Crystal, Space group, Case, Functional, Spin-up minus spin-down electron count in the atom's Voronoi cell [electrons]
diamond cubic silicon, No. 227, "tantalum on a lattice site (Ta_Si), charge -1, spin 1, about Td symmetry, nucleus: Si with 4 Si at 2.36 Å, 8.05 Å from the atom with the most spin, mean of 24 alike", r²SCAN on HSE06 geometries, 0.002